First-principles data

compound & symmetry & theory & energy of formation [eV/atom] \\
\hline
ordered InGaS1.5Se1.5 & #5 & GGA-PBEsol & -0.50 \\
Na2InGaSe4 & I-4 & HSE & -0.97 \\